Computed values

[GGA-PBEsol] Ga3AlP2Sb2 (C2, #5), point defect Ge_P, 1 in 8: substitution energy = 1.24 eV